formula	symmetry	method	shear modulus [GPa]	Young's modulus E [GPa]
CdMnAlF7	P21/m	r2SCAN+U	31	78
TlAl3Te5	P213	r2SCAN meta-GGA	17	43
triclinic Mg11Zn(NO3)2(OH)14F8	P1	r2SCAN+rVV10	22	57
cubic Zr3TaN4	Pm-3m	r2SCAN meta-GGA	157	397
tetragonal NaCaN4	I41/amd	DFT (PBEsol)	24	63
cubic LiVRuGe	F-43m	r2SCAN meta-GGA	82	214
monoclinic Ti4O7	C2/m	r2SCAN meta-GGA	83	218
trigonal PaUTi	P-3m1	r2SCAN meta-GGA	87	207